Calculated properties

Within PBE, V₆AlSb (Pm-3) is found to have a lattice constant a of 4.878 Å, a density of 6.502 g/cm³, a mean distance to the nearest neighbour of 2.422 Å, a shortest distance from Al to its first shell of neighbours of 2.701 Å and a longest distance from Al to its first shell of neighbours of 2.701 Å.
CuZnFe4O8 (R3m) was studied in PBE+U, where its lattice constant a equals 6.033 Å and its lattice constant c equals 14.63 Å.
Within r2SCAN, ordered Hf₀.₃₇₅Zr₀.₆₂₅N (P-6m2) (under uniaxial strain of +1.5% in the [0001] direction) is found to have a lattice constant a of 3.158 Å, a lattice constant c of 22.18 Å, a density of 9.570 g/cm³, a mean distance to the nearest neighbour of 2.281 Å, a shortest distance from Hf to its first shell of neighbours of 2.267 Å and a longest distance from Hf to its first shell of neighbours of 2.272 Å.
Within PBE, Tb₂Hf₂Co₄Ge₇ (I4/mmm) is found to have a lattice constant a of 13.47 Å and a lattice constant c of 5.311 Å.
Within PBEsol, ordered MgS₀.₂₅Se₀.₇₅ (Pm) (under uniaxial strain of -3.6% in the [001] direction) is found to have a lattice constant a of 6.743 Å, a lattice constant b of 4.244 Å, a lattice constant c of 6.966 Å, a density of 3.050 g/cm³, a mean distance to the nearest neighbour of 2.499 Å and a shortest distance from Se to its first shell of neighbours of 2.538 Å.
BaZrS₃ (barium zirconium sulfide) (P6₃/mmc) was studied in PBE, where its lattice constant a equals 6.910 Å, its lattice constant c equals 6.254 Å, its density equals 4.170 g/cm³ and its mean distance to the nearest neighbour equals 2.742 Å.
Within PBEsol, Fe₃CoS₂Se₂ (Pm) (under uniaxial strain of -1% in the [100] direction) is found to have a lattice constant a of 5.068 Å, a lattice constant b of 3.302 Å, a lattice constant c of 6.297 Å, a density of 7.166 g/cm³, a mean distance to the nearest neighbour of 2.195 Å and a shortest distance from Co to its first shell of neighbours of 2.194 Å.
Gd3MnB5Si2 (Cmcm) was studied in PBE+U, where its lattice constant a equals 3.692 Å, its lattice constant b equals 16.91 Å and its lattice constant c equals 9.688 Å.
Within r2SCAN, Ti2ZrMoC4 (C2/m) (+1.5% biaxial strain in the (001) plane) is found to have a lattice constant a of 10.53 Å, a lattice constant b of 3.183 Å, a lattice constant c of 5.393 Å, a density of 6.180 g/cm³, a mean distance to the nearest neighbour of 2.182 Å and a shortest distance from C to its first shell of neighbours of 2.147 Å.
HfZrGe2O8 (I-4) was studied in PBE, where its lattice constant a equals 4.911 Å, its lattice constant c equals 10.65 Å, its density equals 7.021 g/cm³, its mean distance to the nearest neighbour equals 1.862 Å, its shortest distance from Hf to its first shell of neighbours equals 2.144 Å and its longest distance from Hf to its first shell of neighbours equals 2.279 Å.
Within PBEsol, Mg₂Cd₄ZnSe₇ (R3m) (under uniaxial strain of +3% in the [0001] direction) is found to have a lattice constant a of 4.191 Å, a lattice constant c of 74.79 Å, a density of 4.889 g/cm³, a mean distance to the nearest neighbour of 2.580 Å, a shortest distance from Zn to its first shell of neighbours of 2.464 Å and a longest distance from Zn to its first shell of neighbours of 2.532 Å.
Within PBEsol, simple cubic bismuth is found to have a lattice constant a of 3.223 Å, a density of 10.37 g/cm³ and a mean distance to the nearest neighbour of 3.223 Å. In experiments on Bi (A7, R-3m), the density is 9.79 g/cm³ (298 K).